{"formula": "half-Heusler AuLuSn", "case": "under an applied pressure of 1 GPa", "xc": "MACE-MPA-0 (machine-learned potential)", "lowest zone-centre optic mode frequency (negative when imaginary) [cm-1]": 117.8}
{"formula": "trigonal Mg2O3Zn", "sg": "P-3m1", "case": "+1.5% biaxial strain parallel to (0001), zero out-of-plane strain", "xc": "DFT-PBEsol", "lowest zone-centre optic mode frequency (negative when imaginary) [cm-1]": 130.4, "mean high-frequency relative permittivity": 3.783, "long-wavelength index of refraction (isotropic average)": 1.945, "linear birefringence (e-ray index minus o-ray index)": -0.028}
{"formula": "rhombohedral Sb2Te3", "sg": "R-3m", "case": "under an applied pressure of 8 GPa", "xc": "PET-OMAD-S+D3(BJ) (machine-learned potential)", "lowest zone-centre optic mode frequency (negative when imaginary) [cm-1]": 72.50}
{"formula": "monoclinic HfO6SnSr2", "sg": "C2/m", "case": "under an applied pressure of 8 GPa", "xc": "DFT-PBEsol", "lowest zone-centre optic mode frequency (negative when imaginary) [cm-1]": 80.12, "mean high-frequency relative permittivity": 4.230, "long-wavelength index of refraction (isotropic average)": 2.057}
{"formula": "tetragonal AsNb", "sg": "I4_1md", "xc": "SevenNet-l3i5 (machine-learned potential)", "lowest zone-centre optic mode frequency (negative when imaginary) [cm-1]": 129.0}
{"formula": "tetragonal ordered Si0.75Sn0.25", "sg": "P-4m2", "xc": "MACE-MPA-0 (machine-learned potential)", "lowest zone-centre optic mode frequency (negative when imaginary) [cm-1]": 109.8}
{"formula": "tetragonal ordered AlP0.75As0.25", "sg": "P-4m2", "case": "biaxial ε∥ = +1.5%, (001) plane", "xc": "DFT-PBE", "lowest zone-centre optic mode frequency (negative when imaginary) [cm-1]": 98.23, "mean high-frequency relative permittivity": 8.545, "long-wavelength index of refraction (isotropic average)": 2.923}
{"formula": "orthorhombic ordered Mg0.8Cd0.2O", "sg": "Immm", "xc": "DFT-PBEsol", "lowest zone-centre optic mode frequency (negative when imaginary) [cm-1]": 105.2, "mean high-frequency relative permittivity": 3.763, "long-wavelength index of refraction (isotropic average)": 1.940}
{"formula": "cubic CuMg", "sg": "Pm-3m", "case": "[001]–[110] shear strain: +0.75%", "xc": "DFT-r2SCAN", "lowest zone-centre optic mode frequency (negative when imaginary) [cm-1]": 237.1}
{"formula": "orthorhombic ordered In0.5Ga0.5P0.5Sb0.5", "sg": "Pmm2", "xc": "DFT-PBEsol", "remark": "doubtful: the pseudopotential, basis or grid may have caused an error", "lowest zone-centre optic mode frequency (negative when imaginary) [cm-1]": -66.49}
{"formula": "ClInO", "case": "sheet, under an in-plane biaxial strain of +1.2%", "xc": "optB88-vdW", "lowest zone-centre optic mode frequency (negative when imaginary) [cm-1]": 60.72}
{"formula": "ε-TiH2", "sg": "I4/mmm", "case": "+1% biaxial strain in the (110) plane, other dimensions held", "xc": "PET-OMat-S (machine-learned potential)", "lowest zone-centre optic mode frequency (negative when imaginary) [cm-1]": 1020}
{"formula": "MnPdPtNi9", "sg": "P4mm", "xc": "MACE-MPA-0 (machine-learned potential)", "lowest zone-centre optic mode frequency (negative when imaginary) [cm-1]": 86.99}
{"formula": "As2S3", "case": "sheet, -1% uniaxial strain in its plane, at right angles to a shortest lattice vector", "xc": "DFT-PBEsol", "lowest zone-centre optic mode frequency (negative when imaginary) [cm-1]": 33.41}
{"formula": "beta-MoSi2", "sg": "P6222", "case": "+3% biaxial strain in the (0001) plane", "xc": "PET-OMat-S (machine-learned potential)", "lowest zone-centre optic mode frequency (negative when imaginary) [cm-1]": 174.1}
{"formula": "trigonal ordered AlP0.5As0.5", "sg": "P3m1", "case": "+3% biaxial strain parallel to (0001), zero out-of-plane strain", "xc": "MACE-MPA-0 (machine-learned potential)", "lowest zone-centre optic mode frequency (negative when imaginary) [cm-1]": 103.2}
{"formula": "trigonal Se2TeZn3", "sg": "P-3m1", "xc": "PBE+D3(BJ)", "lowest zone-centre optic mode frequency (negative when imaginary) [cm-1]": 37.98}
{"formula": "tetragonal GeO8Si2Zr", "sg": "I-4m2", "xc": "DFT-PBE", "lowest zone-centre optic mode frequency (negative when imaginary) [cm-1]": -64.96}
{"formula": "Br2Mn", "case": "sheet, lattice fixed to that of MnCl2", "xc": "DFT-r2SCAN", "lowest zone-centre optic mode frequency (negative when imaginary) [cm-1]": 87.44}
{"formula": "trigonal MoSSe", "sg": "P3m1", "xc": "rev-vdW-DF2", "lowest zone-centre optic mode frequency (negative when imaginary) [cm-1]": 152.4}
{"formula": "Sc4AlN5", "sg": "C2/m", "xc": "PET-OMAD-S (machine-learned potential)", "lowest zone-centre optic mode frequency (negative when imaginary) [cm-1]": 192.8}
{"formula": "cubic O4Sr3Zn", "sg": "Pm-3m", "xc": "DFT-PBEsol", "lowest zone-centre optic mode frequency (negative when imaginary) [cm-1]": -258.5}
{"formula": "orthorhombic ordered CaCd0.5Zn0.5O2", "sg": "Pmm2", "xc": "MACE-MPA-0 (machine-learned potential)", "lowest zone-centre optic mode frequency (negative when imaginary) [cm-1]": -134.4}
{"formula": "orthorhombic B3NP2", "sg": "Imm2", "xc": "DFT-PBEsol", "lowest zone-centre optic mode frequency (negative when imaginary) [cm-1]": 286.5}
{"formula": "orthorhombic ordered Na0.5Li0.5TaO3", "sg": "Cmmm", "xc": "SevenNet-0 (machine-learned potential)", "lowest zone-centre optic mode frequency (negative when imaginary) [cm-1]": -201.6}
{"formula": "orthorhombic MoTi", "sg": "Cmmm", "case": "[100]–[010] shear strain: +3.6%", "xc": "PET-MAD-S 1.6 (machine-learned potential)", "lowest zone-centre optic mode frequency (negative when imaginary) [cm-1]": 171.3}
{"formula": "cubic PbTiO3", "sg": "Pm-3m", "xc": "CHGNet 0.3.0 (machine-learned potential)", "lowest zone-centre optic mode frequency (negative when imaginary) [cm-1]": -225.8}
{"formula": "Cu2CN2", "sg": "I4/mmm", "case": "-0.75% biaxial strain in the (100) plane", "xc": "DFT-PBEsol", "lowest zone-centre optic mode frequency (negative when imaginary) [cm-1]": 51.82}
{"formula": "Fe4Co3Ni", "sg": "Cmmm", "xc": "MEAM (force field)", "lowest zone-centre optic mode frequency (negative when imaginary) [cm-1]": 121.2}
{"formula": "monoclinic Al5Co2Ru3", "sg": "C2/m", "xc": "PET-OMat-S (machine-learned potential)", "lowest zone-centre optic mode frequency (negative when imaginary) [cm-1]": 140.1}
{"formula": "monoclinic GeSi2", "sg": "C2/m", "xc": "MACE-MPA-0 (machine-learned potential)", "lowest zone-centre optic mode frequency (negative when imaginary) [cm-1]": 108.9}
{"formula": "WMoIr2Co4", "sg": "Amm2", "xc": "PET-OMat-S (machine-learned potential)", "lowest zone-centre optic mode frequency (negative when imaginary) [cm-1]": 100.2}